DFT results

- amorphous SiO<sub>2</sub> film surface with an areal OH density of 4.1/nm², reaction O-H* + AlMe3 → O-AlMe2* + CH4 (AlMe3 = trimethylaluminium) at a full inhibitor layer of (dimethylamino)trimethylsilane (bound by SiMe3(NMe2) + H* → SiC3H9* + C2H7N; 2.8 per nm²), less one molecule per cell,, lateral cell area 1.45 nm², under 10 Pa of gas: transition-state theory on ωB97M-V//r2SCAN+rVV10 (remark: not checked against measurements; one patch of a glass that a learned potential made; the slab has a lower form; with estimated vibrations) Arrhenius activation energy for reaction from the adsorbed state (250 °C) 0.70 eV, log k (base 10, k in s⁻¹) for the surface reaction from the adsorbed state at 250 °C 6.4, lg(k<sub>rev</sub>/s⁻¹), T = 250 °C -12.5, Arrhenius activation energy for desorption of the gaseous product at 250 °C 0.10 eV, log10 of the desorption rate constant of the gaseous product in s⁻¹ at 250 °C 11.9, lg of the reactive collision probability at the surface at 250 °C -3.9
- a-Si<sub>3</sub>N<sub>4</sub> with an areal density of 4.3 per nm² for NH<sub>2</sub> and 4.3 per nm² for NH, reaction N-H* + HfCl4 → N-HfCl3* + HCl at a full inhibitor layer of hexafluoroacetylacetone (enol) (bound by Hhfac + NH2* → C5HO2F6* + NH3; 1.7 per nm²), lateral cell area 1.16 nm², under 10 Pa of gas: transition-state theory on rev-vdW-DF2//r2SCAN+rVV10 (remark: not checked against measurements; its edge-sharing tetrahedra may be unusually reactive; one patch of a glass that a learned potential made; the slab has a lower form; with estimated vibrations) Arrhenius activation energy for reaction from the adsorbed state (250 °C) 1.61 eV, log k (base 10, k in s⁻¹) for the surface reaction from the adsorbed state at 250 °C -2.4, lg(k<sub>rev</sub>/s⁻¹), T = 250 °C 9.9, lg of the reactive collision probability at the surface at 250 °C -15.8